{"compound": "Mg2ZnCdS4", "space_group": "I-4, tetragonal", "method": "SCAN+rVV10", "formation energy from the elements [eV/atom]": -1.28}
{"compound": "YAl2InO6", "space_group": "R-3, rhombohedral", "method": "DFT (PBEsol)", "calculated energy band gap [eV]": 3.80}